DFT results

With DFT-LDA, we obtain for Pt2S3 (R-3m) an electronic density of states near the Fermi level (within about 0.4 eV) of 0.266 states/eV per atom.